Computed values

[GGA-PBE] Rh2O3(II)-type Ga₂O₃: mean electron mass = 0.19 electron masses [lab value: Ga2O3 (β, C2/m): electron mass = 0.28 m_e (isotropic average, n-type, optical Hall effect)]
[GGA-PBE] ordered NbAs₀.₅P₀.₅ (Imm2), ε_[001] = -1%, uniaxial: lattice constant a = 3.409 Å, lattice constant b = 10.30 Å, lattice constant c = 11.47 Å, density = 7.213 g/cm³, mean distance to the nearest neighbour = 2.568 Å, shortest distance from As to its first shell of neighbours = 2.569 Å
[GLLB-SC] AlPO4 (I-4), -1.2% uniaxial strain along [110]: mean electron mass = 0.60 electron masses
[HSE06@PBE] As₂O₅ (Fdd2), (100)-plane biaxial strain: -1.2%: calculated band gap = 4.05 eV
[rVV10] In2CdSnO4 (P4mm): density = 6.012 g/cm³, mean distance to the nearest neighbour = 2.230 Å, lattice constant a = 3.991 Å, lattice constant c = 9.102 Å, mean distance from the In site to its 4 nearest neighbours = 2.243 Å
[GGA-PBE] ZrSe2, sheet, -1.2% uniaxial strain along a shortest lattice vector (remark: without LO-TO splitting): top optical phonon = 252 cm⁻¹
[GGA-PBE] ordered Sn₀.₂₅Si₀.₇₅ (Fmm2) (remark: doubtful: the gap is so narrow that the bands may be crossed or inverted): calculated band gap = 0.06 eV
[SevenNet-0 (machine-learned potential)] ordered W₀.₂₅Mo₀.₇₅N (P6̄m2): lowest optical phonon at the zone centre (negative if imaginary) = 52.55 cm⁻¹